crystal & symmetry & system & method & remark & result \\
\hline
tetragonal CuInOTe & P4/nmm & - & BEEF-vdW & - & ΔH$_f$ -0.58 eV atom⁻¹ \\
TaCuTe₂ (tantalum copper telluride) & P2₁/m, monoclinic & - & GGA-PBEsol & - & ΔH$_f$ -0.25 eV atom⁻¹ \\
monoclinic RuO$_4$ & C2/c & +2% (001) biaxial strain & r2SCAN+rVV10 & - & atomic volume 14.6 Å³/atom \\
tetragonal In$_2$GaAl$_2$As$_5$ & I-4m2 & with the lattice vectors of In$_2$GaAl$_2$Sb$_5$ & B3LYP & - & calculated E$_g$ (direct) 0.368 eV \\
cubic Mg$_2$NiLi & Fm-3m & - & HSE & - & calculated band gap 0.00 eV \\
monoclinic TaMo$_3$Se$_6$Te$_2$ & Cm & - & rev-vdW-DF2 & - & electronic density of states near the Fermi level (within about 0.4 eV) 0.384 states/eV per atom \\
tetragonal AgPbSeF & P4/nmm & +2% biaxial strain parallel to (001), zero out-of-plane strain & r²SCAN & doubtful: two programs disagree under PBEsol & CBM effective mass 0.71 m₀ \\
cubic MnNi$_3$S$_4$ & P-43m & - & LDA & - & ΔH$_f$ -0.67 eV atom⁻¹ \\